DFT results

- bare (0001) face of ruthenium, reaction [CH3S]* + Ru(tmm)(CO)3 → [CH3S]Ru(tmm)(CO)2* + CO (Ru(tmm)(CO)3 = tricarbonyl(trimethylenemethane)ruthenium) at a full inhibitor layer of methanethiol (bound by MeSH → CH3S* + ½ H2; 6.3 per nm²), 1.57 nm² cell, gas at 10 Pa: transition-state theory on rev-vdW-DF2//r²SCAN+rVV10 (remark: not checked against measurements; an unconfirmed saddle; the separated products may be too high; with estimated vibrations) log10 of the net rate per site in s⁻¹, ignoring competing reactions (150 °C) -21.6, log10 of the net rate per site in s⁻¹, ignoring competing reactions (250 °C) -17.7, log10 of the net rate per site in s⁻¹, ignoring competing reactions (350 °C) -15.0
- amorphous Al2O3 surface bearing 7.2 OH groups per nm², reaction EtSH → SEt* + H* (by S-H scission; EtSH = ethanethiol), 1.11 nm² cell, gas at 10 Pa: transition-state theory on HSE06-D3(BJ)//r²SCAN+rVV10 (remark: r2SCAN+rVV10 missed its lab check on sticking probabilities; one patch of a glass that a learned potential made; the product can fall back, so it assumes a further step that takes 1 s; the slab has a lower form; with estimated vibrations) log10 of the net rate per site in s⁻¹, ignoring competing reactions (150 °C) -10.2, log10 of the net rate per site in s⁻¹, ignoring competing reactions (250 °C) -10.9, log10 of the net rate per site in s⁻¹, ignoring competing reactions (350 °C) -11.4, log10 of the net rate per site in s⁻¹, ignoring competing reactions (450 °C) -11.8
- amorphous TiO2 surface bearing 4.1 OH groups per nm², reaction MoO2Br2 → MoO2Br* + Br*, 1.46 nm² cell, gas at 10 Pa: transition-state theory on optB88-vdW//r²SCAN+rVV10 (remark: r2SCAN+rVV10 missed its lab check on sticking probabilities; one patch of a glass that a learned potential made; the product can fall back, so it assumes a further step that takes 1 s; the saddle may be that of another motion; with estimated vibrations) log10 of the net rate per site in s⁻¹, ignoring competing reactions (150 °C) -1.9, log10 of the net rate per site in s⁻¹, ignoring competing reactions (250 °C) -4.3, log10 of the net rate per site in s⁻¹, ignoring competing reactions (350 °C) -5.9, log10 of the net rate per site in s⁻¹, ignoring competing reactions (450 °C) -7.0
- bare Cu(111), reaction Zr(NMe2)4 → Zr(NMe2)3* + NMe2* (Zr(NMe2)4 = tetrakis(dimethylamido)zirconium) at a full inhibitor layer of acetylacetone (enol) (bound by Hacac → C5H7O2* + ½ H2; 2.7 per nm²), less one molecule per cell,, 1.48 nm² cell, gas at 10 Pa: transition-state theory on optB88-vdW//r²SCAN+rVV10 (remark: not checked against measurements; the inhibitors move aside, over an unknown barrier; the product can fall back, so it assumes a further step that takes 1 s; with estimated vibrations) log10 of the net rate per site in s⁻¹, ignoring competing reactions (150 °C) -10.3, log10 of the net rate per site in s⁻¹, ignoring competing reactions (250 °C) -11.7, log10 of the net rate per site in s⁻¹, ignoring competing reactions (350 °C) -12.6
- amorphous SiO2 surface bearing 4.1 OH groups per nm², reaction [C2H3O2]* + HfCp2Cl2 → Cl* + [C2H3O2]Hf(C5H5)2Cl (HfCp2Cl2 = dichlorobis(cyclopentadienyl)hafnium) at a full inhibitor layer of acetic acid (bound by AcOH + OH* → C2H3O2* + H2O; 3.4 per nm²), 1.45 nm² cell, gas at 10 Pa: transition-state theory on optB88-vdW//r²SCAN+rVV10 (remark: not checked against measurements; a spectator ligand has slipped on or left its metal; from a constrained structure, not a true saddle; one patch of a glass that a learned potential made; the slab has a lower form; with estimated vibrations) log10 of the net rate per site in s⁻¹, ignoring competing reactions (150 °C) -15.7, log10 of the net rate per site in s⁻¹, ignoring competing reactions (250 °C) -13.3, log10 of the net rate per site in s⁻¹, ignoring competing reactions (350 °C) -11.6
- bare (110) face of tungsten, reaction HfCp(NMe2)3 → Hf(C5H5)(NMe2)2* + NMe2* (HfCp(NMe2)3 = (cyclopentadienyl)tris(dimethylamido)hafnium) at a full inhibitor layer of pyridine (bound by pyridine → C5H4N* + ½ H2; 4.7 per nm²), less one molecule per cell,, 1.48 nm² cell, gas at 10 Pa: transition-state theory on rev-vdW-DF2//r²SCAN+rVV10 (remark: not checked against measurements; a structure isn't fully relaxed; from a constrained structure, not a true saddle; the final products' energy is unknown; the inhibitors move aside, over an unknown barrier; with estimated vibrations) log10 of the net rate per site in s⁻¹, ignoring competing reactions (150 °C) -35.2, log10 of the net rate per site in s⁻¹, ignoring competing reactions (250 °C) -29.9, log10 of the net rate per site in s⁻¹, ignoring competing reactions (350 °C) -26.2
- β-Si3N4(0001) with 6.0 OH and 6.0 NH per nm², carrying the product of O-H* + Ru(tmm)(CO)3 → O-Ru(CO)3(tmm·H)*, reaction Ru(CO)3(tmm·H)* + H2 → RuH(CO)3(tmm·H)* + H* (with that H on an atom that held the fragment), 1.50 nm² cell, gas at 10 Pa: transition-state theory on rev-vdW-DF2//r²SCAN+rVV10 (remark: not checked against measurements; the product can fall back, so it assumes a further step that takes 1 s; the slab has a lower form; with estimated vibrations) log10 of the net rate per site in s⁻¹, ignoring competing reactions (150 °C) -10.6, log10 of the net rate per site in s⁻¹, ignoring competing reactions (250 °C) -10.2, log10 of the net rate per site in s⁻¹, ignoring competing reactions (350 °C) -9.9, log10 of the net rate per site in s⁻¹, ignoring competing reactions (450 °C) -9.7
- bare (110) face of molybdenum, reaction MoOCl4 → MoOCl3* + Cl* at a full inhibitor layer of (dimethylamino)trimethylsilane (bound by SiMe3(NMe2) → SiC5H14N* + ½ H2; 2.0 per nm²), less one molecule per cell,, 1.54 nm² cell, gas at 10 Pa: transition-state theory on r²SCAN+rVV10 (remark: not checked against measurements; an upper limit; with estimated vibrations) log10 of the net rate per site in s⁻¹, ignoring competing reactions (250 °C) 4.2, log10 of the net rate per site in s⁻¹, ignoring competing reactions (400 °C) 4.1, log10 of the net rate per site in s⁻¹, ignoring competing reactions (550 °C) 4.1
- hydroxylated m-ZrO2(-111) with 4.5 × 10¹⁴ bridging OH/cm², reaction [C2H5O]* + HfCl4 → Cl* + [C2H5O]HfCl3* at a full inhibitor layer of ethanol (bound by EtOH + OH* → C2H5O* + H2O; 4.5 per nm²), 1.33 nm² cell, gas at 10 Pa: transition-state theory on ωB97M-V//r²SCAN+rVV10 (remark: not checked against measurements; from a constrained structure, not a true saddle; in the adsorbed product the ligand only bridges to the surface; other bonds change too; the separated products may be too high; with estimated vibrations) log10 of the net rate per site in s⁻¹, ignoring competing reactions (150 °C) 4.2, log10 of the net rate per site in s⁻¹, ignoring competing reactions (250 °C) 4.1, log10 of the net rate per site in s⁻¹, ignoring competing reactions (350 °C) 4.0
- clean TiN (100) facet, reaction RuCp2 → C10H9Ru* + H* (by C-H scission, on the surface's metal atoms; RuCp2 = bis(cyclopentadienyl)ruthenium) at a full inhibitor layer of butanethiol (bound by BuSH → C4H9S* + ½ H2; 5.6 per nm²), 1.78 nm² cell, gas at 10 Pa: transition-state theory on r²SCAN+rVV10 (remark: not checked against measurements; from a constrained structure, not a true saddle; the final products' energy is unknown; the inhibitors move aside, over an unknown barrier; the reference layer relaxed to a lower form; with estimated vibrations) log10 of the net rate per site in s⁻¹, ignoring competing reactions (150 °C) -64.6, log10 of the net rate per site in s⁻¹, ignoring competing reactions (250 °C) -52.2, log10 of the net rate per site in s⁻¹, ignoring competing reactions (350 °C) -43.7
- Si(110):H with one Si–H bond per top-layer atom, reaction Si-H* + SiCl4 → Si-Cl* + SiHCl3, 1.25 nm² cell, gas at 10 Pa: transition-state theory on HSE06-D3(BJ)//r²SCAN+rVV10 (remark: r2SCAN+rVV10 missed its lab check on sticking probabilities) log10 of the net rate per site in s⁻¹, ignoring competing reactions (150 °C) -18.1, log10 of the net rate per site in s⁻¹, ignoring competing reactions (250 °C) -14.6, log10 of the net rate per site in s⁻¹, ignoring competing reactions (350 °C) -12.2, log10 of the net rate per site in s⁻¹, ignoring competing reactions (450 °C) -10.5
- amorphous MoO3 with 4.1 OH per nm² (a model of molybdenum's native oxide), reaction BuPO3H2 → O2P(OH)Bu* + H* (by O-H scission; BuPO3H2 = butylphosphonic acid), 1.46 nm² cell, gas at 10 Pa: transition-state theory on HSE06-D3(BJ)//r²SCAN+rVV10 (remark: r2SCAN+rVV10 missed its lab check on sticking probabilities; a higher saddle may lie on the way; no saddle was found; one patch of a glass that a learned potential made; the path is probably at a poor site; the product can fall back, so it assumes a further step that takes 1 s) log10 of the net rate per site in s⁻¹, ignoring competing reactions (150 °C) -4.4, log10 of the net rate per site in s⁻¹, ignoring competing reactions (250 °C) -4.1, log10 of the net rate per site in s⁻¹, ignoring competing reactions (350 °C) -6.0, log10 of the net rate per site in s⁻¹, ignoring competing reactions (450 °C) -7.5
- a-Si2N2O surface with 1.7 NH2 nm⁻², 3.4 OH nm⁻² and 3.4 NH nm⁻², reaction Hf(NMe2)4 → HfC8H24N4(H)* (in which the surface's O-H bond parts, with what it took from the surface in brackets; Hf(NMe2)4 = tetrakis(dimethylamido)hafnium), 1.18 nm² cell, gas at 10 Pa: transition-state theory on optB88-vdW//r²SCAN+rVV10 (remark: r2SCAN+rVV10 missed its lab check on sticking probabilities; crowded by its periodic images; from a constrained structure, not a true saddle; its edge-sharing tetrahedra may be unusually reactive; one patch of a glass that a learned potential made; the adsorbed molecule has a nearly broken bond; the product can fall back, so it assumes a further step that takes 1 s; the slab has a lower form; with estimated vibrations) log10 of the net rate per site in s⁻¹, ignoring competing reactions (150 °C) -3.5, log10 of the net rate per site in s⁻¹, ignoring competing reactions (250 °C) -6.9, log10 of the net rate per site in s⁻¹, ignoring competing reactions (350 °C) -9.2, log10 of the net rate per site in s⁻¹, ignoring competing reactions (450 °C) -10.9